First-principles data

SiMe3Cl adsorbed on Ru(0001), with a full layer of H in fcc hollows, coverage 0.99 per nm², intact by r2SCAN+rVV10 => net charge of the adsorbed species by Bader partitioning -0.01 e, work function change upon adsorption -0.44 eV
Zn(acac)2 adsorbed on bare Cu(111), coverage 0.67 per nm², intact by r2SCAN+rVV10 => net charge of the adsorbed species by Bader partitioning -0.21 e, work function change upon adsorption -0.88 eV
AlMe3 adsorbed on GaAs(110), with one OH on each top Ga and one H on each top As, coverage 0.74 per nm², intact by r2SCAN+rVV10 (remark: the surface is metastable, as it has a lower form; at best metastable, as a reacted form is lower in r2SCAN+rVV10) => net charge of the adsorbed species by Bader partitioning 0.02 e, E_vac(after adsorption) − E_vac(before adsorption) 0.52 eV
Ni(CH2CHCH) adsorbed on δ-Ni2Si(100) (b < a < c setting) with Ni termination by rev-vdW-DF2 => net charge of the adsorbed species by Bader analysis -0.52 e, work function shift on adsorption at 1 adsorbate per 1.05 nm² -0.50 eV, highest harmonic vibrational frequency of the adsorbate 3078 cm-1
GaMe adsorbed on α-cristobalite SiO2(101) with 4.9 single silanols per nm², coverage 0.61 per nm², intact by r2SCAN+rVV10 (remark: at best metastable, as a reacted form is lower in r2SCAN+rVV10) => net charge of the adsorbed species by Bader partitioning 0.10 e, E_vac(after adsorption) − E_vac(before adsorption) 0.01 eV
EtSH adsorbed on bare CoSi2(111), ending in a Si-Co-Si trilayer, coverage 0.91 per nm², intact by r2SCAN+rVV10 => net charge of the adsorbed species by Bader partitioning 0.10 e, work function change upon adsorption -1.00 eV
Mo(321) with adsorbed cyclo-CH2CH2CH2CH2CH by rev-vdW-DF2 => net charge of the adsorbed species by Bader analysis -0.43 e, work function shift on adsorption at 1 adsorbate per 1.11 nm² -0.58 eV, highest harmonic vibrational frequency of the adsorbate 3001 cm-1
TaH3(cyclo[CCHCHCHCH])Cp adsorbed on Si-terminated TaSi2(10-12) by rev-vdW-DF2 => net charge of the adsorbed species by Bader analysis -1.93 e, work function shift on adsorption at 1 adsorbate per 2.04 nm² -0.86 eV, highest harmonic vibrational frequency of the adsorbate 3164 cm-1
Ni(CH3N(CH3)CH2C(CH3)O)(dmap) adsorbed on Al/Ni-terminated NiAl(110), dmap: 1-dimethylamino-2-propoxide by rev-vdW-DF2 => net charge of the adsorbed species by Bader analysis -1.39 e, work function shift on adsorption at 1 adsorbate per 1.64 nm² -1.52 eV, highest harmonic vibrational frequency of the adsorbate 3047 cm-1
HfCp(NMe2)3 adsorbed on a free monolayer of h-BN, coverage 0.74 per nm², intact by r2SCAN+rVV10 => net charge of the adsorbed species by Bader partitioning 0.00 e, E_vac(after adsorption) − E_vac(before adsorption) -0.04 eV
hfac adsorbed on Ir(111), hfac: hexafluoroacetylacetonate by rev-vdW-DF2 => net charge of the adsorbed species by Bader analysis -1.08 e, work function shift on adsorption at 1 adsorbate per 1.61 nm² 0.20 eV, highest harmonic vibrational frequency of the adsorbate 3031 cm-1
atomic F adsorbed on Ge(100)-(2×1), with one SH and one H on each dimer, and every SH on the same side of the row, coverage 0.78 per nm² by r2SCAN+rVV10 (remark: a bond of the surface opens) => net charge of the adsorbed species by Bader partitioning -0.77 e, E_vac(after adsorption) − E_vac(before adsorption) 0.04 eV, unsigned net spin moment of the adsorbate by Hirshfeld population analysis 0.01 Bohr magnetons
Cu(hfac) adsorbed on Al-terminated θ-CuAl2(001), hfac: hexafluoroacetylacetonate by rev-vdW-DF2 => net charge of the adsorbed species by Bader analysis -3.53 e, work function shift on adsorption at 1 adsorbate per 1.83 nm² 0.47 eV, highest harmonic vibrational frequency of the adsorbate 3008 cm-1
Hf(OMe)4 adsorbed on amorphous HfO2 with 6.7 OH per nm², coverage 0.84 per nm², intact by r2SCAN+rVV10 (remark: one small patch, and a learned potential made the glass) => net charge of the adsorbed species by Bader partitioning -0.02 e, E_vac(after adsorption) − E_vac(before adsorption) -0.15 eV
SiCl2OC(CH3)(CHC(CH3)(O)) surface species on (011)-oriented, Si-terminated PtSi (axes chosen so that b < a < c) by rev-vdW-DF2 (remark: some starts fell apart, so it may be short-lived) => net charge of the adsorbed species by Bader analysis -1.41 e, work function shift on adsorption at 1 adsorbate per 1.58 nm² -0.01 eV, highest harmonic vibrational frequency of the adsorbate 3082 cm-1
BF3 adsorbate on a bare silicon (100) substrate, p(2×2) buckled-dimer surface, coverage 0.85 per nm², intact by r2SCAN+rVV10 (remark: at best metastable, as a reacted form is lower in r2SCAN+rVV10) => net charge of the adsorbed species by Bader partitioning -0.33 e, E_vac(after adsorption) − E_vac(before adsorption) 0.64 eV
acetylacetone (enol) adsorbed on hydroxylated anatase TiO2(001), with 4.7 terminal OH per nm², coverage 0.78 per nm², intact by r2SCAN+rVV10 (remark: the real surface's reconstruction is left out) => net charge of the adsorbed species by Bader partitioning 0.08 e, E_vac(after adsorption) − E_vac(before adsorption) -0.95 eV
CCH2CHC adsorbate on Rh(211) by rev-vdW-DF2 => net charge of the adsorbed species by Bader analysis -0.52 e, work function shift on adsorption at 1 adsorbate per 1.07 nm² -0.44 eV, highest harmonic vibrational frequency of the adsorbate 2987 cm-1
SiI2N(C(CH3)(NCH3))(CH3) adsorbed on Si-terminated IrSi(011) (axes b < a < c) by rev-vdW-DF2 (remark: some starts fell apart, so it may be short-lived) => net charge of the adsorbed species by Bader analysis 0.13 e, work function shift on adsorption at 1 adsorbate per 1.57 nm² -1.05 eV, highest harmonic vibrational frequency of the adsorbate 3073 cm-1
CNH2 on the Si-terminated (111) surface of C54-phase TiSi2 by rev-vdW-DF2 => net charge of the adsorbed species by Bader analysis -1.76 e, work function shift on adsorption at 1 adsorbate per 1.36 nm² -0.48 eV, highest harmonic vibrational frequency of the adsorbate 3391 cm-1
CH2CHC adsorbed on the N/Ti-terminated TiN(100) surface by rev-vdW-DF2 => net charge of the adsorbed species by Bader analysis -0.61 e, work function shift on adsorption at 1 adsorbate per 1.07 nm² 0.41 eV, highest harmonic vibrational frequency of the adsorbate 2992 cm-1
[AlMe2Cl]2 adsorbed on hydroxylated α-Al2O3(0001), with 15.3 bridging OH per nm², coverage 0.73 per nm², intact by r2SCAN+rVV10 (remark: partly dissociated, with a bond stretched by over 18%) => net charge of the adsorbed species by Bader partitioning 0.08 e, E_vac(after adsorption) − E_vac(before adsorption) 2.55 eV
Ni(CH2CHCH2)Cp adsorbed on Ni/Si-terminated NiSi(111) precovered with 2.6 Si per nm², 1.16 nm² cell by rev-vdW-DF2 => net charge of the adsorbed species by Bader analysis -0.58 e, adsorption-induced work function change -0.92 eV, highest harmonic vibrational frequency of the adsorbate 3151 cm-1
Al(CH3)3 adsorbed on Al/Sc-terminated Al3Sc(111) precovered with 8.6 Cl per nm², 1.16 nm² cell by rev-vdW-DF2 => net charge of the adsorbed species by Bader analysis 0.00 e, adsorption-induced work function change 0.04 eV, highest harmonic vibrational frequency of the adsorbate 3001 cm-1
adsorbed SiHCl2 on silicon-terminated MoSi2(10-11) (hexagonal polymorph) by rev-vdW-DF2 (remark: some starts fell apart, so it may be short-lived) => net charge of the adsorbed species by Bader analysis -0.33 e, work function shift on adsorption at 1 adsorbate per 1.07 nm² 0.49 eV, highest harmonic vibrational frequency of the adsorbate 1973 cm-1
CH2CH adsorbate on Co(0001) by rev-vdW-DF2 => net charge of the adsorbed species by Bader analysis -0.49 e, work function shift on adsorption at 1 adsorbate per 0.85 nm² -0.41 eV, highest harmonic vibrational frequency of the adsorbate 3052 cm-1
Hf(NH)I4 adsorbed on the Hf/N-terminated HfN(100) surface by rev-vdW-DF2 (remark: the program warned about an electronic state) => net charge of the adsorbed species by Bader analysis -1.38 e, work function shift on adsorption at 1 adsorbate per 1.03 nm² 2.01 eV, highest harmonic vibrational frequency of the adsorbate 3431 cm-1
SiClN(CH3)2 on CsCl-structured RuSi(110), mixed Ru/Si termination by rev-vdW-DF2 => net charge of the adsorbed species by Bader analysis 0.02 e, work function shift on adsorption at 1 adsorbate per 0.97 nm² -0.65 eV, highest harmonic vibrational frequency of the adsorbate 3026 cm-1
N2 adsorbed on hydroxylated rutile SnO2(110), with 4.7 terminal OH and 4.7 bridging OH per nm², coverage 0.78 per nm², intact by r2SCAN+rVV10 => net charge of the adsorbed species by Bader partitioning 0.00 e, E_vac(after adsorption) − E_vac(before adsorption) -0.03 eV